Simulation summary

When double perovskite tricalcium tungstate (010) on a cubic potassium selenide (110) substrate is calculated with r²SCAN+rVV10, the separation work is 1.14 J m⁻², the minimum atom–atom distance between film and substrate is 2.46 angstrom and the potential step due to the interface dipole is 2.12 eV.